DFT results

| Crystal | Symmetry | Theory | Result |
|---|---|---|---|
| C16H14N4O2 | P-1 | r²SCAN+rVV10 | convex hull distance ΔE_hull 262 meV per atom; cohesive energy per atom 5.09 eV atom⁻¹; mass per unit volume 1.45 g/cc |
| Nb10Ge6P | P-31m | DFT (r2SCAN) | shortest Nb–P distance 2.44 Å; shortest Nb–Nb bond length 2.67 Å; shortest Nb–Ge distance 2.70 Å |
| CaZnBi | C2/m | r²SCAN+rVV10 | lightness (L*) 76; CIELAB red-green coordinate a* -1; colour coordinate b* -4; CIELAB chroma C* 4 |
| AlZnEr | P6_3/mmc | DFT (r2SCAN) | incompressibility 79 GPa |
| Ga2CoSe4 | I-4 | DFT (r2SCAN) | elastic constant C11 63.9 GPa; elastic constant C12 31.7 GPa; elastic constant C13 33.5 GPa; elastic constant C33 69.2 GPa; elastic constant C44 36.5 GPa; elastic constant C66 37.6 GPa |
| Ca14Si19 | R-3c | DFT (r2SCAN) | modulus of rigidity (G) 41.9 GPa; Young's modulus E 102 GPa; Poisson ratio (ν) 0.22; mass per unit volume 2.46 g/cc; inverse volume compressibility 61.0 GPa; universal elastic anisotropy (AU) 0.10 |
| V2NbTaO6 | R3 | r²SCAN+U | modulus of rigidity (G) 70.1 GPa; Young's modulus E 186 GPa; Poisson ratio (ν) 0.33; mass per unit volume 6.93 g/cc; inverse volume compressibility 179 GPa; universal elastic anisotropy (AU) 1.1 |
| AuAgY2 | P4/mmm | DFT (r2SCAN) | modulus of rigidity (G) 32.4 GPa; Young's modulus E 85.9 GPa; Poisson ratio (ν) 0.33; mass per unit volume 8.56 g/cc; inverse volume compressibility 82.7 GPa; universal elastic anisotropy (AU) 0.03 |
| Cr2Nb4Si5 | Ibam | DFT (r2SCAN) | Nb-4d N(EF) per eV per Nb atom 0.83; Cr-3d N(EF) per eV per Cr atom 0.95; Si-3p N(EF) per eV per Si atom 0.11 |
| YMg2Al | P4/mmm | DFT (r2SCAN) | interband imaginary permittivity ε″ at 0.5 eV 59; interband imaginary permittivity ε″ at 0.75 eV 34; interband imaginary permittivity ε″ at 1 eV 25; interband imaginary permittivity ε″ at 1.25 eV 20; interband imaginary permittivity ε″ at 1.5 eV 15; interband imaginary permittivity ε″ at 2 eV 18 |
| In2Rh6C | Fm-3m | DFT (r2SCAN) | Rh-4d N(EF) per eV per Rh atom 0.89; In-5s N(EF) per eV per In atom 0.19; In-5p N(EF) per eV per In atom 0.094; C-2p N(EF) per eV per C atom 0.11 |
| TbIr4B4 | P42/n | DFT (r2SCAN) | incompressibility 251 GPa |
| CuPt4Se8 | F-43m | DFT (r2SCAN) | average volume per atom 22.0 Å³/atom |
| AgPd8Sr3 | R3m | DFT (r2SCAN) | average volume per atom 19.4 Å³/atom |
| Ca3YCo8P8 | P4/mmm | DFT (r2SCAN) | logarithmic volume derivative of the magnetic moment 0.74; inverse volume compressibility 107 GPa |
| RbMnI2Br | I4cm | r²SCAN+U+rVV10 | average electron effective mass 1.10 m0 |
| PrMn2Si2 | I4/mmm | DFT (r2SCAN) | average interband contribution to Im(ε) in the 800–2500 nm range 20 |
| MgSnS3O12 | R3c | r²SCAN+SOC | electronic band gap at the r2SCAN+SOC level 3.44 eV |
| Ga2Mo3TaC2 | P3m1 | DFT (r2SCAN) | worst-axis resistivity scaling figure of merit ρ0 × λ 28.4 ×10⁻¹⁶ Ω m² |
| BaGeTeO6 | P312 | hybrid DFT (HSE06) | computed min. direct gap 5.19 eV; computed band gap with SOC 5.02 eV; computed smallest direct gap including spin–orbit coupling (SOC) 5.17 eV |
| LiH2PO2 (lithium phosphinate) | C2/m | r²SCAN+SOC | electronic band gap at the r2SCAN+SOC level 5.74 eV |
| K2Be(SO4)2·2H2O | P2_1/c | DFT (r2SCAN) | elastic constant C46 1.8 GPa |
| Rb3TlU2Te6 | C2/m | r²SCAN+rVV10 | mean net atomic charge of Rb from Bader analysis 0.78 e; mean net atomic charge of Tl from Bader analysis 0.43 e; mean net atomic charge of U from Bader analysis 1.79 e; mean net atomic charge of Te from Bader analysis -1.06 e |
| CuRhCoHf | Pmmm | DFT (r2SCAN) | magnetic moment on the hafnium atom -0.15 μ_B; magnetic moment on the cobalt atom 1.18 μ_B; magnetic moment on the rhodium atom 0.09 μ_B |
| WAmBaKO6 | F-43m | DFT (r2SCAN) | magnetic moment per atom 0.60 μB/atom |
| Ag5Tl2F12 | P-1 | r²SCAN shifted to the HSE06 gap | RI at 589 nm (vibration direction 32° from a) 2.03; refractive index at 39° from [001] at a wavelength of 589 nm 2.09; n (λ = 589 nm, E at 26° to b) 3.08 |
| MgTeO3 (magnesium tellurite) | Pnma | r²SCAN+SOC | hole-band spin splitting 0.00 meV; linear spin-splitting coefficient for holes 0.00 eV Å; energy separation of the spin-split conduction bands 0.00 meV; CB spin-splitting coefficient α 0.00 eV Å |
| ZnRuHf6 | I4/mmm | DFT (r2SCAN) | hafnium 5d occupation number per atom 3.1; Hf 5d-band center vs. EF (occupied states) -1.82 eV; ruthenium 4d occupation number per atom 7.4; Ru 4d-band center vs. EF (occupied states) -2.71 eV; zinc 3d occupation number per atom 9.9; Zn 3d-band center vs. EF (occupied states) -7.73 eV |
| Al2Ti | Cmmm | DFT (r2SCAN) | lightness (L*) 79; CIELAB red-green coordinate a* -1; colour coordinate b* 7; CIELAB chroma C* 8 |
| Rb4P3 | Cmcm | r²SCAN+rVV10 shifted to the HSE06 gap | long-wavelength index of refraction 2.60; ion-clamped dielectric constant 6.75; refractive index at 589 nm 2.65; optical birefringence (λ → ∞) 0.597; birefringence at 589 nm 1.648; direct absorption edge (α = 1 μm⁻¹) 0.96 eV |
| MnCr2V | Immm | DFT (r2SCAN) | maximum spin moment within an atomic sphere 2.99 μ_B |
| BiY5Sb4 | Immm | r²SCAN+rVV10 | bismuth electric field gradient (Vzz) -3.01 ×10²¹ V/m²; EFG asymmetry parameter η at the Bi site 0.08; size of the Bi NMR quadrupolar coupling CQ 30.7 MHz; highest NQR transition frequency for Bi 5.11 MHz |